Calculated properties

compound	system	theory	remark	Bader charge of F (ground state) [e]	Bader charge of F (with the core hole, counting its charge) [e]	adsorbate's gain of Bader electrons with the core hole (which overstates the charge transfer)	range of the initial-state F 1s shifts over the like atoms (highest less lowest) [eV]
OH-terminated amorphous SiO2 (4.1 OH nm⁻²)	F atom (in CF2; bonded to C; one of 2 alike) of reacted CF2 (inserted into a surface Si-O bond), 0.69 nm⁻² coverage	r2SCAN on r2SCAN+rVV10 geometries	one small patch, and a learned potential made the glass; the surface is metastable, as it has a lower form; other products may be lower	-0.66	0.06	0.26	0.08
OH-terminated amorphous HfO2 (6.7 OH nm⁻²)	F atom (bonded to B; accepting an H bond from O; one of 2 alike) of intact adsorbed BF3, 0.84 nm⁻² coverage	r2SCAN on r2SCAN+rVV10 geometries	one small patch, and a learned potential made the glass; a bond of the surface opens	-0.85	-0.01	0.13	0.15